Calculated properties

Within DFT (LDA), Al₅Rh₄Ti (#123) is found to have a formation energy of -0.97 eV/atom.
C₅H₁₃Cl₃N₂Cd (#4) (using the C₅H₁₃Cl₃N₂Zn cell parameters) was studied in r2SCAN+D3(BJ), where its mean electron effective mass equals 1.38 m_e.
C₄VW₂Zr (#12) was studied in DFT (r2SCAN) (remark: doubtful: the cells may differ in a second way, such as a distortion that only some of them made, so their differences needn't come from the stated change), where its formation energy equals -0.34 eV/atom.
Na2TaVS4 (P-6) was studied in DFT-PBEsol, where its volume equals 16.7 Å³/atom.